formula, symmetry, case, theory, remark, result
amorphous Ga-Zn-O with Ga:Zn = 1:1, -, "O atom (bonded to 1 Ga and 2 Zn; 3.14 Å from the defect) at an O vacancy (charge 0; the missing O was bonded to 1 Ga and 3 Zn; nearest metals Zn at 1.6 Å, Zn at 1.6 Å, Zn at 1.9 Å, Ga at 2.2 Å and Ga at 3.2 Å)", HSE06 on r²SCAN geometries, such values missed their lab check; a learned potential made the glass, electric quadrupole coupling constant C_Q of the O-17 nucleus 5.42 MHz
amorphous HfO2 on monolayer WS2, -, W atom (bonded to 5 S at 2.37 to 2.42 Å; 2.4 Å from the defect's centre; 3.0 Å into the monolayer WS2 from the other interface) at an S vacancy (charge -1; spin moment 1 μB; 1.5 Å into the monolayer WS2 from the interface) in a stack, HSE06 on HSE06+D3(BJ) geometries, one small model of the interface, IAO-derived net atomic charge q(W) in the ground state 0.33 e
In2O3 in the Ia-3 structure with 2.08% substitution of O by Br (9.5×10²⁰ cm⁻³), -, "periodic array of neutral dopants, at the undoped r2SCAN lattice, no spin-orbit coupling", HSE06 on r²SCAN geometries, this method missed its lab check, "theoretical Δ(EC − EV) of the pristine host with the same density n of jellium-compensated electrons -0.108 eV; increase in the optical gap ΔEg,opt (undoped host, equal electron density in jellium) 1.134 eV; optical effective mass m*_opt of the dopant-free host with as many extra electrons and a uniform neutralizing background 0.368 m₀; bare plasma energy of the jellium-doped host at the same electron density 1.89 eV"
Mo3Si, Pm-3n, "Li migration by the vacancy mechanism, on Mo's site, paired with a vacancy of Mo", PBEsol on r²SCAN geometries, not checked against measurements, "vacancy–solute binding energy, positive for attraction 0.19 eV"